Simulation summary

* Al2NP in P3m1: PET-OMAD-S (machine-learned potential) incompressibility 109 GPa
* Sn3CGe2 in I-4m2: PBE formation energy per atom 0.46 eV atom⁻¹
* orthorhombic calcium chloride in Pnnm, (100) biaxial strain, ε = +2%: GW (G0W0 from PBEsol) computed bandgap energy 8.21 eV; vs experiment: unstrained CaCl2 (Pnnm): band gap 10.5 eV (single crystal, XPS and quantum yield)
* CoPtGeSi in Pm, at the lattice parameters of CoNiGeSi: WC density of states within about 0.2 eV of the Fermi energy 0.253 states/eV per atom
* MgCdHg3S5 in Imm2: r2SCAN volume per atom 25.2 A^3/atom
* boron phosphide (BP) in P-6m2: LDA (VWN) (remark: doubtful: the k-points may have missed a band edge, or a crossing of bands) harmonic mean of the directional hole effective masses 0.207 mₑ
* wurtzite magnesium selenide in P6_3mc: vdW-DF-cx (remark: without LO-TO splitting) maximum zone-center phonon frequency (no LO-TO splitting) 290 cm^-1
* InGa5P6 in Cm: PBE computed bandgap energy 1.12 eV